## hexagonal CaPtAs in P-6m2, no. 187
sX-LDA results
remark: doubtful
DOS within ~0.4 eV of EF: 0.307 states/eV per atom